the complex between the products Ir(CH3O)2F4 and HF of the gas-phase Ir(CH3O)F5 + CH3OH protolysis (quartet) was studied in PW6B95-D3(BJ)//ωB97X-D3(BJ) (remark: not checked against measurements; strong spin-orbit coupling is left out), where its ΔH_298 with respect to the isolated reactants equals -82.0 kJ/mol.